First-principles data

monoclinic ordered Sc0.125Al0.875N (Cm, monoclinic), Ta at an interstitial site, alloy with ordered site occupancies
functional: r²SCAN
Bader charge of the Ta atom in charge state +5: 2.51 e
Bader charge of the Ta atom in charge state +4: 2.14 e
Bader charge of the Ta atom in charge state +3: 1.63 e
Bader charge of the Ta atom in charge state 0: 0.20 e
Bader charge of the Ta atom in charge state -2: -0.16 e

InAl7N8 (Cm), Ta on In's site, an ordered alloy
functional: r²SCAN
Bader charge of the Ta atom in charge state +2: 2.54 e
Bader charge of the Ta atom in charge state +1: 2.17 e
Bader charge of the Ta atom in charge state 0: 1.78 e

zinc-blende aluminium phosphide, Ta-for-Al substitution
functional: r²SCAN
Bader charge of the Ta atom in charge state +2: 1.75 e
Bader charge of the Ta atom in charge state +1: 1.60 e
Bader charge of the Ta atom in charge state 0: 1.41 e

cubic boron arsenide, Ta at an interstitial site
functional: r²SCAN
Bader charge of the Ta atom in charge state +2: 1.23 e
Bader charge of the Ta atom in charge state +1: 1.16 e
Bader charge of the Ta atom in charge state 0: 1.06 e
Bader charge of the Ta atom in charge state -1: 1.01 e

rhombohedral PZT 50/50 (R3m, rhombohedral), Ta-for-Zr substitution
functional: r²SCAN
Bader charge of the Ta atom in charge state +1: 2.98 e

2H-WS2 (P63/mmc), Ta on W's site
functional: r2SCAN+rVV10
Bader charge of the Ta atom in charge state -1: 1.80 e

wurtzite CdS (P63mc), Ta on Cd's site
functional: r2SCAN+rVV10
Bader charge of the Ta atom in charge state +3: 2.17 e
Bader charge of the Ta atom in charge state +2: 1.96 e
Bader charge of the Ta atom in charge state +1: 1.70 e

monoclinic HfO2 (P21/c), Ta on Hf's site
functional: r²SCAN
Bader charge of the Ta atom in charge state +1: 3.04 e
Bader charge of the Ta atom in charge state 0: 2.65 e
Bader charge of the Ta atom in charge state -1: 2.26 e